## cleavage of the Si(NH$_2$)$_2$–Cl bond in gas-phase SiCl(NH$_2$)$_2$
B2GP-PLYP-D3(BJ)//ωB97X-D3(BJ) results
remark: not checked against measurements
bond dissociation energy at 0 K: 2.75 eV

## amorphous SiO2 with 4.1 OH per nm², etch step (*O)3SiF + NH3(g) → (*O)2SiF(NH2) + *OH (NH3 breaking the Si-O back bond), at the Si that starts bonded to F at 1.58, O at 1.60, O at 1.61 and O at 1.63 Å, whose 1.61 Å bond breaks, 1.45 nm² cell
rev-vdW-DF2//r²SCAN+rVV10 results
remark: r2SCAN+rVV10 missed its lab check on barriers; a higher saddle may lie on the way; one patch of a glass that a learned potential made; one site of one small amorphous model; the reference surface relaxed to a lower form; the surface is metastable, as it has a lower form
activation barrier (from the adsorbed state): 1.04 eV
transition-state energy (relative to the separated reactants): 0.34 eV
reverse barrier: 1.04 eV

## wurtzite-structure AlN with 25% of its cation sites occupied by Sc, (0001) thin film, 0% epitaxial strain, one Al$_{36}$Sc$_{12}$N$_{48}$ SQS supercell, lowest unconstrained path found for ferroelectric switching of 48 f.u.
r²SCAN+rVV10 results
remark: not checked against measurements
switching barrier: 76.8 meV per formula unit

## CH$_3$C(CH$_2$)OH(ads) on RuAl(100) with Al termination
RPBE//rev-vdW-DF2 results
remark: the same calculation in rev-vdW-DF2 missed its lab check
adsorption energy (negative if bound): -0.54 eV
formation energy (against CH4(g), H2O(g) and H2(g)): 3.18 eV

## O_i point defect near the interface of a-SiO$_2$ on a-InGaZnO$_4$, d = 3.0 Å from interface 2 into a-InGaZnO$_4$, first shell: 1 In / 1 O (charge +1), 3 In (charge -2)
HISS results
remark: one site in one model; a metastable level in HSE06; not converged with the cell's size; its depth differs with its charge; the same calculation in HSE06 missed its lab check
transition level above valence band of amorphous InGaZnO4 (-1/-2): 1.94 eV

## clean cobalt (0001) surface, reaction Ru(EtCp)2 → Ru(EtCp)* + EtCp* (Ru(EtCp)2 = bis(ethylcyclopentadienyl)ruthenium) at a full inhibitor layer of acetic acid (bound by AcOH → C2H3O2* + ½ H2; 6.8 per nm²), at a gas pressure of 10 Pa, in a 1.47 nm² simulation cell
transition-state theory on optB88-vdW//r²SCAN+rVV10 results
remark: not checked against measurements; a structure isn't fully relaxed; a surface atom is drawn up, over an unknown barrier; from a constrained structure, not a true saddle; with estimated vibrations
log10 of the rate constant of the reaction from the adsorbed state in s⁻¹ (250 °C): -34.9

## gas-phase ion-pair formation e⁻ + Ga(Me-amd) → Ga⁺ + Me-amd⁻ + e⁻, Me-amd: N,N'-dimethylacetamidinato
r²SCAN-D4//ωB97X-D3(BJ) results
remark: not checked against measurements
thermochemical threshold energy at 0 K: 8.13 eV

## elemental silicon, $\mathrm{N_{Si}}$–$\mathrm{F_{i}}$, charge 0, C1 but nearly Cs symmetry, local vibrational mode: the 2nd highest of 3
DFT (r2SCAN) results
share of the mode's kinetic energy (on the defect's N): 0.79
share of the mode's kinetic energy (on a Si 1.82 Å from the defect's N): 0.10
share of the mode's kinetic energy (on a Si 1.83 Å from the defect's N): 0.09
angle of the motion from a ⟨110⟩ direction (for the defect's N): 2 degrees